Task: estimate the BLYP result for ScAlO3 [Pmn21] (same cell size and shape as GaAlO3).
Answer: calculated energy gap 3.5 eV

Q: What does r2SCAN give for AlBNAs [R3m]?
A: The a is 3.250 Å, the cell length c is 16.25 Å, the density is 4.247 g/cc, the average nearest-neighbor distance is 1.796 Å, the smallest first-neighbour distance of aluminum is 1.951 Å and the longest Al–neighbour distance in the first coordination sphere is 1.951 Å.